Computed values

| Compound | Case | Method | Remark | Result |
|---|---|---|---|---|
| In2O3 in the amorphous phase | O atom (bonded to 4 In; 2.60 Å from the defect) at interstitial H (charge -1; as H on metal; nearest metals In at 1.8 Å, In at 2.0 Å, In at 2.2 Å, In at 3.0 Å and In at 3.4 Å) | HSE06 on r2SCAN geometries | such values missed their lab check; a learned potential made the glass; usually not the lowest form at this charge; includes a lasting rearrangement of the glass | quadrupole coupling C_Q of ¹⁷O -1.35 MHz |
| amorphous In-Ga-Zn oxide (In:Ga:Zn = 1:3:2) | O atom (bonded to 1 In and 2 Ga; 2.48 Å from the defect) at an O vacancy holding one H (charge -1; as H on metal; the missing O was bonded to 1 In, 1 Ga and 2 Zn; nearest metals Zn at 1.4 Å, Ga at 1.6 Å, Zn at 2.3 Å, In at 2.4 Å and Ga at 3.4 Å) | LAK on r2SCAN geometries | such values missed their lab check; a learned potential made the glass; it may ionize in a larger cell; metals trap two of the electrons, and in HSE06 such forms are almost never as stable as charge +1 | quadrupole coupling C_Q of ¹⁷O 4.45 MHz |
| InGaZnO4 in the amorphous phase | O atom (bonded to 1 In, 1 Ga and 1 Zn; 2.95 Å from the defect) at an O vacancy holding one H (charge -1; as H on metal; the missing O was bonded to 2 Ga and 1 Zn; nearest metals Ga at 1.9 Å, Zn at 2.1 Å, Ga at 2.7 Å, Ga at 3.1 Å and Zn at 3.4 Å) | DFT-r2SCAN | such values missed their lab check; a learned potential made the glass; it may ionize in a larger cell; metals trap two of the electrons, and in HSE06 such forms are almost never as stable as charge +1 | quadrupole coupling C_Q of ¹⁷O 3.69 MHz; field-gradient asymmetry η 0.53 |
| amorphous mixed oxide of indium, gallium and zinc in the atomic proportions 5:1:3 | O atom (bonded to 2 In, 1 Ga and 1 Zn; 3.82 Å from the defect) at an O vacancy (charge +2; the missing O was bonded to 3 In and 1 Zn; nearest metals In at 2.3 Å, In at 2.3 Å, Zn at 2.6 Å, In at 2.6 Å and In at 3.7 Å) | HSE06 on r2SCAN geometries | such values missed their lab check; a learned potential made the glass | quadrupole coupling C_Q of ¹⁷O 2.06 MHz |
| amorphous mixed oxide of indium, gallium and zinc in the atomic proportions 3:1:1 | O atom (bonded to 2 In and 1 Zn; 2.73 Å from the defect) at an O vacancy holding one H (charge +1; as H on metal; the missing O was bonded to 2 In and 2 Zn; nearest metals Zn at 2.0 Å, In at 2.1 Å, In at 2.4 Å, Zn at 2.6 Å and Zn at 3.1 Å) | HSE06 on r2SCAN geometries | such values missed their lab check; a learned potential made the glass | quadrupole coupling C_Q of ¹⁷O -3.18 MHz |
| amorphous mixed oxide of indium, gallium and zinc in the atomic proportions 4:2:3 | O atom (neighbours In at 2.06 Å (which has 5 O), Zn at 2.07 Å (4 O), In at 2.13 Å (5 O), In at 2.30 Å (6 O); 2.76 Å from the defect) at interstitial H (charge -1; as H on metal; nearest metals Zn at 1.7 Å, Zn at 1.8 Å, In at 2.4 Å, In at 3.2 Å and Ga at 3.2 Å) | HSE06 on r2SCAN geometries | such values missed their lab check; a learned potential made the glass; usually not the lowest form at this charge; includes a lasting rearrangement of the glass; the sign means little, as η is near 1 | quadrupole coupling C_Q of ¹⁷O 2.18 MHz; field-gradient asymmetry η 0.97 |
| amorphous In-Zn-O with In:Zn = 1:3 | O atom (bonded to 2 In and 2 Zn; 2.69 Å from the defect) at interstitial H (charge -1; as H on metal; nearest metals Zn at 1.7 Å, Zn at 1.8 Å, Zn at 2.5 Å, Zn at 2.6 Å and Zn at 3.0 Å) | HSE06 on r2SCAN geometries | such values missed their lab check; a learned potential made the glass; usually not the lowest form at this charge; includes a lasting rearrangement of the glass | quadrupole coupling C_Q of ¹⁷O 1.06 MHz |
| amorphous mixed oxide of indium, gallium and zinc in the atomic proportions 2:1:2 | O atom (bonded to 1 In, 1 Ga and 1 Zn at 1.82 to 2.13 Å), pristine structure from quench run 2 | r2SCAN with semicore states | such values missed their lab check; a learned potential made the glass | quadrupole coupling C_Q of ¹⁷O 5.17 MHz |
| amorphous In-Zn-O with In:Zn = 1:1 | O atom (bonded to 2 In and 1 Zn; to 3 In and 1 Zn without the defect; 2.55 Å from the defect) at an O vacancy (charge +2; the missing O was bonded to 3 In and 2 Zn; nearest metals In at 2.0 Å, In at 2.4 Å, Zn at 2.5 Å, Zn at 2.7 Å and In at 2.7 Å) | LAK on r2SCAN geometries | such values missed their lab check; a learned potential made the glass | quadrupole coupling C_Q of ¹⁷O 4.71 MHz |
| amorphous In-Ga-Zn oxide (In:Ga:Zn = 5:1:6) | O atom (bonded to 1 In and 3 Zn at 1.98 to 2.09 Å), defect-free, quenched sample 3 | LAK on r2SCAN geometries | such values missed their lab check; a learned potential made the glass; the sign means little, as η is near 1 | quadrupole coupling C_Q of ¹⁷O -2.14 MHz |
| amorphous Ga-Zn-O with Ga:Zn = 5:1 | O atom (bonded to 2 Ga and 1 Zn; 3.27 Å from the defect) at an O vacancy holding one H (charge +1; as H on metal; the missing O was bonded to 3 Ga; nearest metals Ga at 1.7 Å, Ga at 1.8 Å, Ga at 2.2 Å, Ga at 3.5 Å and Ga at 3.5 Å) | HSE06 on r2SCAN geometries | such values missed their lab check; a learned potential made the glass | quadrupole coupling C_Q of ¹⁷O 4.36 MHz |
| amorphous In-Ga-Zn oxide (In:Ga:Zn = 1:4:1) | O atom (bonded to 3 Ga; to 3 Ga and 1 Zn without the defect; 3.07 Å from the defect) at an O vacancy (charge +2; the missing O was bonded to 1 In and 2 Ga; nearest metals Ga at 2.4 Å, In at 2.5 Å, Ga at 2.9 Å, Ga at 2.9 Å and Ga at 3.3 Å) | DFT-r2SCAN | such values missed their lab check; a learned potential made the glass | quadrupole coupling C_Q of ¹⁷O 4.74 MHz; field-gradient asymmetry η 0.69 |